DFT results

At the DFT (r2SCAN) level, orthorhombic InRuMg2 [Imm2, no. 44] shows a theoretical VBM–CBM gap of 0.00 eV.

According to DFT (r2SCAN), YPt2Si [Pnma] has a ⟨q_Bader⟩(Y) of 1.82 e, a ⟨q_Bader⟩(Pt) of -1.23 e and a ⟨q_Bader⟩(Si) of 0.65 e.